Computed values

Crystal, Space group, System, Theory, Remark, Result
the aqueous cleavage of the In-N bond of In(OH)F(H2O)-NHIn(OH)2(H2O) (a cluster model of InN) by acid hydrolysis with H3O⁺, -, "3 further explicit waters, etchant at 1 mol/L, hydrolysis", r²SCAN-D4/SMD//B3LYP-D4, "this method missed its lab check; the metal has fewer neighbors than in many solids, so may react far more easily than its film; the metal may hold too few waters; ωB97M-V's barriers on metals are below measured ones; forms with a further bridge, which can be much lower, were left out", "effective activation Gibbs energy at 25 °C (maximum rise above the lowest preceding minimum, reactants included) 70.8 kJ/mol; log10 k (Eyring, per bond, k in s⁻¹, 25 °C, 1 M etchant) 0.4"
clean W(110), -, "reaction HfCp(NMe2)3 → Hf(NMe2)3* + C5H5* (HfCp(NMe2)3 = (cyclopentadienyl)tris(dimethylamido)hafnium), 1.13 nm² supercell", rev-vdW-DF2//r²SCAN+rVV10, not checked against measurements, E(adsorbed products) − E(separated reactants) -3.17 eV
cubic Y2O3, Ia-3, "Sr-on-Y substitution, site 8a, first coordination shell 6 × O, average site–O distance 2.28 Å", DD-RSH-CAM, a lower state may be missing; this method missed its lab check on levels, ZPL energy for electron capture by the 0 charge state 5.17 eV; Franck–Condon shift for electron capture at charge 0 1.36 eV; average vibrational quantum for electron capture by a centre of charge 0 48 meV; lower bound on the Huang–Rhys factor S for electron capture in charge state 0 28.5; classical ΔE_b for nonradiative electron capture at charge 0 2.65 eV; emission peak energy for radiative electron capture in charge state 0 3.80 eV
outward diffusion of N at the Al/Sc-terminated Al3Sc(111) surface, -, "1.1 N atoms/nm², from its most stable site 2.15 to 4.3 Å deep to that up to 2.15 Å deep", r²SCAN+rVV10 + harmonic transition-state theory on rescaled rev-vdW-DF2 geometries and vibrations, not checked against measurements, log₁₀(k/s⁻¹) at 200 °C 0.5; log₁₀(k/s⁻¹) at 300 °C 2.7; log₁₀(k/s⁻¹) at 400 °C 4.2
gas-phase dissociative ionization e⁻ + GaCl2(dmp) → GaCl(dmp)⁺ + Cl + 2 e⁻, -, dmp: 3-dimethylaminopropyl, PBE0-D3(BJ)//ωB97X-D3(BJ), not checked against measurements, thermodynamic threshold energy at 0 K 10.16 eV
gas-phase dissociative electron attachment e⁻ + Nb(O)Me3 → Nb(O)Me2⁻ + CH3, -, -, PBE0-D3(BJ)//ωB97X-D3(BJ), not checked against measurements; a ground state's spin is unsure, thermodynamic threshold energy at 0 K 2.05 eV
one titanium atom incorporated on the cobalt sublattice of CoAl at 4.1 Å below the Al/Co-terminated (110) face, -, -, r²SCAN+rVV10 on rescaled rev-vdW-DF2 geometries, the same calculation in rev-vdW-DF2 missed its lab check on pure metals; the slab may have a lower magnetic state, "Ti_Co defect formation energy (μ_Ti from solid Ti, μ_Co from ferromagnetic bulk Co) 1.81 eV"
Al(Me-amd)(C2H5)2 adsorbed on Al-terminated RuAl(100), -, "Me-amd: N,N'-dimethylacetamidinate", rev-vdW-DF2, -, length of the Al–N bond in the adsorbed state 2.04 Å; max. C-N bond length (adsorbate) 1.47 Å
CH3N/Cu(111) adsorption system, -, -, rev-vdW-DF2, -, minimum bond length from adsorbed-species nitrogen to surface copper 1.91 Å; length of the C–H bond in the adsorbed state 1.10 Å; length of the C–N bond in the adsorbed state 1.46 Å
low-density amorphous InGaZnO4 (5.53 g/cm³), -, "O atom (bonded to 2 In and 1 Zn; 3.71 Å from the defect) at interstitial H (charge -1; as H on metal; nearest metals Zn at 1.8 Å, In at 1.9 Å, Zn at 2.5 Å, Ga at 2.8 Å and In at 3.1 Å)", r²SCAN, "not checked against measurements; a learned potential made the glass; usually not the lowest form at this charge; without the cell's charged background, about 0.2 eV higher per unit of positive charge; with the core hole its sign may differ", "O 1s binding energy shift without final-state effects, relative to the O average in the defect-free film -0.32 eV; O 1s binding energy shift in the initial-state approximation, relative to the same atom without the defect -0.05 eV"
the gas-phase ligand exchange TaI5 + BH3 → TaHI4 + BH2I, -, -, ωB97M-V//ωB97X-D3(BJ), not checked against measurements, molar reaction enthalpy Δ_rH at T = 298 K 15.9 kJ/mol; ΔG_r at 1 bar and 100 °C 4.3 kJ/mol; ΔG_r at 1 bar and 200 °C 0.9 kJ/mol; ΔG_r at 1 bar and 300 °C -2.6 kJ/mol; ΔG_r at 1 bar and 400 °C -6.2 kJ/mol
near-interfacial dangling bond on a C atom that replaces a top-layer Si and bonds to three other C atoms in SiO2-covered polar-face 4H-SiC (model 4), -, "0.9 Å into the 4H-SiC from interface 1, the Si face, (0001), of 4H-SiC against SiO2, total charge 0, reaction: C• + HF → C-F + H", HISS + transition-state theory with a kT/h prefactor, one path at one site in one model; not checked against measurements, "log10 k_f (k_f in s⁻¹, ZPE-corrected) at 125 °C -20.7; log10 k_f (k_f in s⁻¹, ZPE-corrected) at 400 °C -6.7; zero-point-corrected log10 of the reverse reaction rate in s⁻¹ at 125 °C -1.8; zero-point-corrected log10 of the reverse reaction rate in s⁻¹ at 400 °C 4.4"
free-standing (001) slab of polar orthorhombic (Pca21) Hf0.5Zr0.5O2 with 4 cation layers, -, "polar along c, alternating Hf/Zr cation planes, 26 Å² surface cell with 2 H2O added per face, faces named after the polarization direction as cut", r²SCAN on r²SCAN+rVV10 geometries, not checked against measurements, E(parent bulk) − E(monoclinic P21/c bulk) 55.3 meV per cation
4H-SiC, P63mc, "pair made of an O-on-C substitution and a vacancy on the Si sublattice, 4H polytype, charge 0, spin 1, on the hexagonal site of C and the quasi-cubic site of Si, about Cs symmetry, nucleus: Si with 4 C at 1.82 to 1.90 Å, 1.82 Å from the atom with the most spin, mean of 2 alike, the lower in isotropic coupling's size of 2 such", DD-PBE0 on HSE06 geometries, the isotropic part lacks core polarization, isotropic part of the ²⁹Si hyperfine tensor 10.9 MHz; anisotropic ²⁹Si hyperfine constant b (A∥ = a + 2b) -0.40 MHz
"elementary step *SiI2OC(CH3)(CHC(CH3)(O)) → *acac + *SiI2 over IrSi(011) (Si-terminated, cell with b < a < c)", -, acac: acetylacetonate, harmonic transition-state theory on rev-vdW-DF2, this method missed its lab check on barriers, "log₁₀ of the forward rate constant k_f (s⁻¹) at 200 °C 2.4; log₁₀ of the forward rate constant k_f (s⁻¹) at 300 °C 4.6; log₁₀ of the forward rate constant k_f (s⁻¹) at 400 °C 6.1; common logarithm of the rate constant of the back reaction in s⁻¹ per site, at 300 °C and unit coverages 5.3"
surface-bound OH on aluminum-terminated Al3Ti(110), -, -, rev-vdW-DF2, -, minimum bond length from adsorbed-species oxygen to surface aluminum 1.91 Å; length of the O–H bond in the adsorbed state 0.98 Å
(0001) surface of β-Si3N4 with NH2 and NH coverages of 6.0 and 6.0 nm⁻², -, "surface N atom (bonded to 2 Si, and to Si of the adsorbate; 1.4 Å below the adsorbate-free surface's top heavy atom) beside the adsorbed product of the step N-H* + N-SiH3* → (N)2SiH2* + H2 (earlier: SiH3(NiPr2) binds at N-H and loses NiPr2 as HNiPr2), at a coverage of 0.67/nm²", r²SCAN+rVV10, the product may have lower forms, length of the N–Si bond 1.74 Å; surface–adsorbate N–Si bond length 1.76 Å
gas-phase reaction CH3CH2NHCH3 → CH3NH2 + C2H4, -, -, r²SCAN-D4//PBE0-D3(BJ), the same calculation in ωB97M-V missed its lab check on main-group barriers, ΔH‡_298 (single step) 265.2 kJ/mol
clean Ru(0001), -, "methoxo(methyl)bis(methylcyclopentadienyl)hafnium adsorbed on a full inhibitor layer of ethanol (bound by EtOH → C2H5O* + ½ H2; 5.7 per nm²), 1.57 nm² supercell", r²SCAN+rVV10, -, "shortest O–H distance between the molecule and an inhibitor (O in the molecule, H in the inhibitor) 2.46 Å; z(Hf, precursor) − z(top heavy atom, undisturbed layer) 3.3 Å; total Bader charge of the adsorbed molecule 0.00 e"
amorphous HfO2 with 6.7 OH per 100 Å² of surface, -, "tetrakis(dimethylamido)hafnium adsorbed on a full inhibitor layer of methanesulfonic acid (bound by MeSO3H + OH* → CH3SO3* + H2O; 4.2 per nm²), 10 Pa gas pressure, 1.19 nm² cell", transition-state theory on HSE06-D3(BJ)//r²SCAN+rVV10, not checked against measurements; one patch of a glass that a learned potential made; with estimated vibrations, "log10 θ_mol,eq (fractional, non-reactive) at 250 °C -13.5"
OH on Co/Si-terminated CoSi(100), -, -, rev-vdW-DF2, -, q_Bader(ads) -0.77 e; work function shift on adsorption at 1 adsorbate per 1.17 nm² -0.10 eV; top harmonic vibrational frequency of the adsorbed species 3595 cm⁻¹
Ga-P bond oxidation in an aqueous medium with Br2 as the oxidizing agent (GaP represented by a Ga(OH)2(H2O)-PH2 cluster), -, "reactants plus 3 explicit H2O, etchant conc. 1 M, multistep oxidative route", ωB97M-V/C-PCM//B3LYP-D4, "this method missed its lab check; rough, as its top isn't a saddle; the metal has fewer neighbors than in many solids, so may react far more easily than its film; the metal may hold too few waters; ωB97M-V's barriers on metals are below measured ones", "effective activation Gibbs energy at 25 °C (maximum rise above the lowest preceding minimum, reactants included) 11.9 kJ/mol; log10 k (Eyring, per bond, k in s⁻¹, 25 °C, 1 M etchant) 10.7"
rutile SnO2, P42/mnm, "pair made of an In-on-Sn substitution and H in an interstitial position, most stable configuration of each charge state", HSEsol, the supercell may bias an open shell's anisotropy; not checked against measurements, "min eig(P_ij), elastic dipole tensor, q = +1, E_F − E_VBM = 0 (positive for expansion) 1.0 eV; intermediate principal component of the defect elastic dipole in charge state +1, Fermi energy at the valence-band maximum, positive for a defect that expands the host 10.0 eV; maximum principal elastic dipole, charge +1, E_F − E_VBM = 0 (positive for expansion) 17.0 eV"
"amorphous Si2N2O with 1.7 NH2, 3.4 OH and 3.4 NH per nm²", -, "band of the Si-O stretch of OH bonded to Si (mixed with the motion of the slab's own bonds; the higher in wavenumber of 2 such; 3 modes per cell), 1.2 nm² cell", r²SCAN+rVV10, "not checked against measurements; one small patch, and a learned potential made the glass", infrared intensity per cell for polarization perpendicular to the surface 170 km/mol
gaseous Y(MeCp)2, -, name: bis(methylcyclopentadienyl)yttrium, ωB97M-V//ωB97X-D3(BJ), not checked against measurements, vertical ionization energy 4.58 eV; adiabatic ionisation potential (AIP) 4.56 eV
wurtzite Al0.67Sc0.33N with 2.08% Y on the cation sublattice, -, "zero external stress, random alloy modelled by one Al31Sc16YN48 SQS", r²SCAN, -, c-axis longitudinal speed of sound under open-circuit conditions 8.69 km s⁻¹
unimolecular decomposition of RuHCl2(g) to RuCl2(g) and H(g), -, -, B2GP-PLYP-D3(BJ)//ωB97X-D3(BJ), not checked against measurements, energy required to break the bond at T = 0 K 2.22 eV
a Si dangling bond (backed by two Si and one O) near the interface of SiO2 on Si0.75Ge0.25(001) strained to Si, -, 0.8 Å into the Si0.75Ge0.25 from interface 2, TASK, one site in one model; one charge is only metastable; the same calculation in HSE06 failed its lab check on Si and SiC, Fermi level position above the Si0.75Ge0.25 VBM where the stable charge state changes between 0 and -1 1.04 eV
electron-induced dipolar dissociation of gaseous SO2 into O⁻ and SO⁺, -, -, PBE0-D3(BJ)//ωB97X-D3(BJ), not checked against measurements, thermodynamic threshold energy at 0 K 14.47 eV
a-InZnO (In:Zn = 1:3), -, "O atom (neighbours Zn at 2.03 Å (which has 5 O), In at 2.04 Å (5 O), Zn at 2.05 Å (4 O), Zn at 2.11 Å (4 O); 2.87 Å from the defect) at interstitial H (charge -1; as H on metal; nearest metals Zn at 1.7 Å, Zn at 1.8 Å, In at 2.7 Å, Zn at 2.7 Å and Zn at 2.9 Å)", LAK on r²SCAN geometries, "such values missed their lab check; a learned potential made the glass; usually not the lowest form at this charge; the sign means little, as η is near 1", C_Q(¹⁷O) 2.05 MHz; asymmetry parameter of the nuclear quadrupole interaction 0.96
decomposition of surface-bound SiF2CH3 to SiFCH3* and F* on Ru/Si-terminated CsCl-type RuSi (110), -, -, harmonic transition-state theory on r²SCAN+rVV10//rev-vdW-DF2, the same calculation in rev-vdW-DF2 missed its lab check on barriers, "log₁₀ of the forward rate constant k_f (s⁻¹) at 200 °C 3.0; log₁₀ of the forward rate constant k_f (s⁻¹) at 300 °C 4.6; log₁₀ of the forward rate constant k_f (s⁻¹) at 400 °C 5.8; common logarithm of the rate constant of the back reaction in s⁻¹ per site, at 300 °C and unit coverages 10.7"
amorphous Al2O3 with 7.2 OH per nm², -, "MoO2Cl2 adsorbed on a full inhibitor layer of butyl(dimethylamino)dimethylsilane (bound by SiMe2(nBu)(NMe2) + H* → SiC6H15* + C2H7N; 2.7 per nm²), 1.11 nm² cell", HSE06-D3(BJ)//r²SCAN+rVV10, not checked against measurements; one patch of a glass that a learned potential made; the slab has a lower form, "adsorption energy for molecular (undissociated) adsorption, negative if favourable -0.55 eV"